B3LYP-D4/C-PCM with 12 explicit outer waters gives aqueous [Ge(OH)6]²⁻ (octahedral, singlet) an average germanium–hydroxide bond distance of 1.918 Å, a mean count of donated hydrogen bonds to outer-sphere water of 3.3 and an avg. no. of H-bonds accepted from outer H₂O of 10.